{"compound": "amorphous In2O3", "system": "O atom (bonded to 3 In; 2.04 Å from the defect) at an O vacancy (charge +2; the missing O was bonded to 3 In; nearest metals In at 2.2 Å, In at 2.3 Å, In at 2.4 Å, In at 3.1 Å and In at 3.2 Å)", "method": "r²SCAN", "remark": "such values missed their lab check; a learned potential made the glass; the sign means little, as η is near 1", "quadrupole coupling C_Q of ¹⁷O [MHz]": 4.10, "field-gradient asymmetry η": 0.94}
{"compound": "a-In–Ga–Zn–O with cation ratio In:Ga:Zn = 2:1:2", "system": "O atom (bonded to 1 In, 1 Ga and 2 Zn; to 1 Ga and 2 Zn without the defect; 2.96 Å from the defect) at an O vacancy with one H 2.2 Å away (charge -1; as H on metal; the missing O was bonded to 1 In and 3 Zn; the metals nearest to the vacant site are Zn at 1.5 Å, In at 1.9 Å, Zn at 2.4 Å, Zn at 2.5 Å and Zn at 3.7 Å)", "method": "HSE06 on r2SCAN geometries", "remark": "such values missed their lab check; a learned potential made the glass; metals trap two of the electrons, and in HSE06 such forms are almost never as stable as charge +1", "quadrupole coupling C_Q of ¹⁷O [MHz]": -2.18}
{"compound": "indium zinc oxide (amorphous, 2 In per 1 Zn)", "system": "O atom (bonded to 2 In and 2 Zn; 2.87 Å from the defect) at interstitial H (charge -1; as a hydroxyl; nearest metals Zn at 2.5 Å, Zn at 2.6 Å, In at 2.7 Å, In at 2.8 Å and In at 2.9 Å)", "method": "LAK on r2SCAN geometries", "remark": "such values missed their lab check; a learned potential made the glass; metals trap two of the electrons, and in HSE06 such forms are almost never as stable as charge +1; includes a lasting rearrangement of the glass", "quadrupole coupling C_Q of ¹⁷O [MHz]": 2.04}
{"compound": "gallium zinc oxide (amorphous, 1 Ga per 1 Zn)", "system": "O atom (neighbours Ga at 1.83 Å (which has 4 O), Zn at 1.96 Å (4 O), Zn at 2.10 Å (5 O), Zn at 2.19 Å (3 O); 2.8 Å from the defect) at interstitial H (charge -1; as H on metal; nearest metals Zn at 1.6 Å, Zn at 1.6 Å, Ga at 2.7 Å, Ga at 3.0 Å and Ga at 3.4 Å)", "method": "HSE06 on r2SCAN geometries", "remark": "such values missed their lab check; a learned potential made the glass; usually not the lowest form at this charge; includes a lasting rearrangement of the glass", "quadrupole coupling C_Q of ¹⁷O [MHz]": 2.55, "field-gradient asymmetry η": 0.61}
{"compound": "amorphous Ga-Zn oxide (Ga:Zn = 2:1)", "system": "O atom (bonded to 2 Ga and 1 Zn; 3.09 Å from the defect) at an O vacancy (charge 0; the missing O was bonded to 3 Ga; nearest metals Ga at 1.4 Å, Ga at 1.9 Å, Ga at 2.7 Å, Zn at 3.2 Å and Ga at 3.5 Å)", "method": "HSE06 on r2SCAN geometries", "remark": "such values missed their lab check; a learned potential made the glass", "quadrupole coupling C_Q of ¹⁷O [MHz]": 5.23}
{"compound": "gallium zinc oxide (amorphous, 1 Ga per 5 Zn)", "system": "O atom (bonded to 1 Ga and 3 Zn; 2.69 Å from the defect) at an O vacancy (charge +2; the missing O was bonded to 1 Ga and 2 Zn; nearest metals Ga at 2.4 Å, Zn at 2.7 Å, Zn at 2.7 Å, Zn at 2.7 Å and Zn at 2.8 Å)", "method": "r²SCAN", "remark": "such values missed their lab check; a learned potential made the glass", "quadrupole coupling C_Q of ¹⁷O [MHz]": -2.46, "field-gradient asymmetry η": 0.24}
{"compound": "amorphous In-Ga-Zn oxide (In:Ga:Zn = 4:1:1)", "system": "O atom (bonded to 3 In and 1 Zn; 3.56 Å from the defect) at an O vacancy with one H 3.6 Å away (charge -1; as H on metal; the missing O was bonded to 2 In, 1 Ga and 1 Zn; the metals nearest to the vacant site are Zn at 1.8 Å, In at 1.8 Å, Zn at 2.5 Å, In at 2.7 Å and In at 3.5 Å)", "method": "HSE06 on r2SCAN geometries", "remark": "such values missed their lab check; a learned potential made the glass; it may ionize in a larger cell; metals trap two of the electrons, and in HSE06 such forms are almost never as stable as charge +1", "quadrupole coupling C_Q of ¹⁷O [MHz]": 2.96}
{"compound": "amorphous In-Ga-Zn oxide (In:Ga:Zn = 2:1:3)", "system": "O atom (bonded to 1 In, 1 Ga and 1 Zn at 1.80 to 2.09 Å), defect-free, quenched sample 5", "method": "r²SCAN", "remark": "such values missed their lab check; a learned potential made the glass", "quadrupole coupling C_Q of ¹⁷O [MHz]": 5.00, "field-gradient asymmetry η": 0.17}
{"compound": "a-In–Ga–Zn–O with cation ratio In:Ga:Zn = 1:4:1", "system": "O atom (bonded to 2 Ga and 1 Zn; to 1 In, 2 Ga and 1 Zn without the defect; 1.88 Å from the defect) at interstitial H (charge +1; as a hydroxyl; nearest metals Ga at 2.4 Å, Ga at 2.4 Å, Ga at 2.8 Å, Zn at 2.9 Å and Ga at 3.0 Å)", "method": "LAK on r2SCAN geometries", "remark": "such values missed their lab check; a learned potential made the glass; the sign means little, as η is near 1", "quadrupole coupling C_Q of ¹⁷O [MHz]": 3.89}
{"compound": "gallium zinc oxide (amorphous, 1 Ga per 2 Zn)", "system": "O atom (bonded to 2 Ga and 2 Zn; 3.19 Å from the defect) at interstitial H (charge +1; as a hydroxyl; nearest metals Zn at 2.4 Å, Zn at 2.5 Å, Zn at 2.6 Å, Zn at 3.2 Å and Zn at 3.2 Å)", "method": "r²SCAN", "remark": "such values missed their lab check; a learned potential made the glass", "quadrupole coupling C_Q of ¹⁷O [MHz]": 3.82, "field-gradient asymmetry η": 0.41}
{"compound": "a-In–Ga–Zn–O with cation ratio In:Ga:Zn = 2:3:1", "system": "O atom (bonded to 1 In and 2 Ga; to 2 In and 2 Ga without the defect; 3.11 Å from the defect) at an O vacancy (charge 0; the missing O was bonded to 2 In and 2 Ga; nearest metals Ga at 1.6 Å, In at 1.8 Å, In at 2.5 Å, Ga at 2.8 Å and Zn at 2.9 Å)", "method": "r²SCAN", "remark": "such values missed their lab check; a learned potential made the glass", "quadrupole coupling C_Q of ¹⁷O [MHz]": 5.13, "field-gradient asymmetry η": 0.82}
{"compound": "amorphous In-Zn oxide (In:Zn = 1:5)", "system": "O atom (bonded to 1 In and 3 Zn; 2.99 Å from the defect) at an O vacancy holding two H (charge +2; as one H on metal and a hydroxyl; the missing O was bonded to 2 In and 2 Zn; nearest metals Zn at 1.8 Å, In at 2.4 Å, In at 2.4 Å, Zn at 2.8 Å and Zn at 3.6 Å)", "method": "r²SCAN", "remark": "such values missed their lab check; a learned potential made the glass", "quadrupole coupling C_Q of ¹⁷O [MHz]": 2.00, "field-gradient asymmetry η": 0.34}
{"compound": "indium gallium oxide (amorphous, 1 In per 2 Ga)", "system": "O atom (bonded to 2 In and 1 Ga at 1.84 to 2.16 Å), defect-free quenched configuration #4", "method": "HSE06 on r2SCAN geometries", "remark": "such values missed their lab check; a learned potential made the glass", "quadrupole coupling C_Q of ¹⁷O [MHz]": 6.33}
{"compound": "a-In–Ga–Zn–O with cation ratio In:Ga:Zn = 1:2:1", "system": "O atom (bonded to 1 In and 2 Ga; 1.79 Å from the defect) at interstitial H (charge +1; as a hydroxyl; nearest metals Zn at 2.4 Å, Ga at 2.4 Å, In at 2.6 Å, In at 2.6 Å and In at 2.7 Å)", "method": "r²SCAN", "remark": "such values missed their lab check; a learned potential made the glass", "quadrupole coupling C_Q of ¹⁷O [MHz]": 5.02, "field-gradient asymmetry η": 0.57}
{"compound": "amorphous In-Ga oxide (In:Ga = 3:1)", "system": "O atom (bonded to 4 In at 2.11 to 2.22 Å), defect-free, quenched sample 7", "method": "r²SCAN", "remark": "such values missed their lab check; a learned potential made the glass", "quadrupole coupling C_Q of ¹⁷O [MHz]": 0.99, "field-gradient asymmetry η": 0.75}
{"compound": "gallium zinc oxide (amorphous, 5 Ga per 1 Zn)", "system": "O atom (bonded to 3 Ga; 3.74 Å from the defect) at interstitial H (charge +1; as a hydroxyl; nearest metals Ga at 2.3 Å, Ga at 2.4 Å, Ga at 2.7 Å, Ga at 2.9 Å and Ga at 3.1 Å)", "method": "LAK on r2SCAN geometries", "remark": "such values missed their lab check; a learned potential made the glass", "quadrupole coupling C_Q of ¹⁷O [MHz]": 5.18}